Computed values

When rhombohedral ruthenium iridium gallium germanide (RuIr3GaGe3) (space group R3) is calculated with r2SCAN+rVV10, the density is 13.74 g/cm³, the energy above competing phases is 117 meV/atom, the cohesive energy is 5.83 eV/atom and the states at Fermi level is 0.50 per eV per atom.
When orthorhombic intermetallic PdPtBe4 (space group F222) is calculated with DFT-r2SCAN, the net moment is 0.00 μB/atom.